DFT results

According to RPBE//r²SCAN+rVV10, the ligand transfer F* + GeCl4 → Cl* + GeFCl3, which hands Cl to a top Si atom (originally bonded to 3 O and 1 F) on α-cristobalite SiO2(101) with 4.9 × 10¹⁴ F atoms per cm² (1.63 nm² slab cell) (remark: r2SCAN+rVV10 missed its lab check on barriers) has an activation barrier relative to the adsorbed state of 2.45 eV, a saddle-point energy relative to the separated reactants of 2.71 eV, a barrier for the reverse step, starting from the adsorbed products of 1.91 eV and an overall energy barrier, desorption included (largest energy rise from any state to any later state) of 2.71 eV.

According to HSE06-D3(BJ)//r²SCAN+rVV10 with a ωB97M-V cluster correction, the etch step (*Si)GeH2F + H2O(g) → *SiH + GeH2F(OH)(g) (H2O breaking the last Ge-Si back bond) on Si(111), with one H on each top Si atom (1.15 nm² cell) (remark: r2SCAN+rVV10 missed its lab check on barriers) has an activation barrier relative to the adsorbed reactants of 1.84 eV, a saddle-point energy relative to the separated-reactant asymptote of 1.57 eV and a ΔE‡_rev (adsorbed products → TS) of 1.64 eV.